3R-niobium disulfide, 2D sheet, layer number N = 1; rVV10; work function: 6.21 eV
rock-salt HfN in Fm-3m, (001) surface, 13.6 Å film; r2SCAN+SOC; work function: 2.18 eV [experiment: HfN (Fm-3m): work function = 3.7 eV]
Sc2BC2, slab model of the (110) surface, thickness ≈ 9 Å, Ga substituted for the outermost Sc; GGA-PBE; work function: 4.87 eV
Pd5Ni(10-10) surface in P-3m1, no. 164, 9.6 Å thick; GGA-PBE; work function: 4.93 eV